[LAK on r2SCAN geometries] a-InGaZnO (In:Ga:Zn = 2:1:1), O atom (bonded to 2 In and 1 Ga; 2.71 Å from the defect) at an O vacancy holding two H (charge +2; as one H on metal and a hydroxyl; the missing O was bonded to 3 In; nearest metals In at 1.9 Å, In at 2.1 Å, In at 2.3 Å, In at 3.1 Å and Ga at 3.3 Å) (remark: such values missed their lab check; a learned potential made the glass): quadrupole coupling C_Q of ¹⁷O = 4.18 MHz
[HSE06 on r2SCAN geometries] a-InZnO (In:Zn = 1:2), O atom (bonded to 3 Zn; 3.33 Å from the defect) at an O vacancy holding one H (charge +1; as H on metal; the missing O was bonded to 3 In and 1 Zn; nearest metals Zn at 2.1 Å, In at 2.1 Å, In at 2.6 Å, In at 3.1 Å and In at 3.2 Å) (remark: such values missed their lab check; a learned potential made the glass): quadrupole coupling C_Q of ¹⁷O = 5.06 MHz